crystal & symmetry & functional & result \\
\hline
SrCuAs & P63/mmc & r²SCAN+rVV10 & volumetric mass density 5.69 g cm⁻³; ΔE vs. competing phases -84 meV per atom; atomization energy per atom 3.99 eV per atom \\
HfGeO4 & I41/amd & PBE & calculated band gap Eg 4.05 eV \\